Computed values

DFT (PBE) predicts that monoclinic strontium acetylide (-3% uniaxial strain along [001]) (remark: doubtful) has a hole effective mass (harmonic mean over directions) of 3.613 m₀.

DFT (r2SCAN) predicts that HfZn$_{2}$Ge (hafnium zinc germanide) (P4/mmm) has a density of electronic states g(E) within roughly 0.2 eV on either side of the Fermi level of 0.319 states/eV per atom and a Fermi-surface average of v$_{F}$ of 7.873 10⁵ m/s.

DFT (PBEsol) gives Sc2ZnSnO6 (P-6m2) a hole effective mass (harmonic mean over directions) of 6.589 m₀.

rigid-ion Morse (force field) gives Mg$_{2}$ZnO$_{3}$ (magnesium zinc oxide) (P-3m1) a frequency of the lowest Γ-point optical mode (negative values denote imaginary frequencies) of 157.4 cm⁻¹.

EAM (force field) predicts that Co$_{4}$Ni$_{3}$Cu intermetallic (Pmmm) has a Hill-averaged shear modulus G$_{H}$ of 71.29 GPa and a Hill-averaged Young's modulus of 188.2 GPa.

PET-OMat-S (machine-learned potential) predicts that NdGa$_{3}$ intermetallic (Pm-3m) (-0.8% biaxial strain in the (001) plane) has an elastic strain energy of 0.580 meV atom⁻¹ and an average in-plane normal stress (+ tensile, − compressive) of -0.480 GPa.

DFT (PBEsol) gives ordered Ga$_{0.75}$Al$_{0.25}$N (R-3m) a frequency of the lowest Γ-point optical mode (negative values denote imaginary frequencies) of 117.0 cm⁻¹.

DFT (PBEsol) predicts that ordered Sn$_{0.625}$Ge$_{0.375}$ (P-43m) has a ΔH$_{f}$ of 0.04 eV/atom.

DFT (r2SCAN) predicts that K$_{6}$PbNiO$_{5}$ (potassium lead nickel oxide) (P-1) has a net spin moment of 0.15 μ_B/atom.

DFT (PBEsol) predicts that ZrTa5C6 (P-3m1) (+2% uniaxial strain along [11-20], other dimensions held) has a density of electronic states g(E) within roughly 0.4 eV on either side of the Fermi level of 0.302 states/eV per atom, an elastic strain energy of 8.087 meV atom⁻¹ and an axial stress under uniaxial loading (tensile positive) of 11.31 GPa.

DFT (PBE) predicts that PbNi$_{3}$SnS$_{2}$ (lead nickel tin sulfide) (R-3m) (+2.4% biaxial strain in the (0001) plane, other dimensions held) has a density of electronic states g(E) within roughly 0.2 eV on either side of the Fermi level of 0.499 states/eV per atom, an elastic strain energy of 7.713 meV atom⁻¹ and an average in-plane normal stress (+ tensile, − compressive) of 3.060 GPa.

DFT-LDA gives h-boron nitride (P6$_{3}$/mmc) (+3% biaxial strain in the (0001) plane) (remark: doubtful) a hole effective mass (harmonic mean over directions) of 0.928 m₀.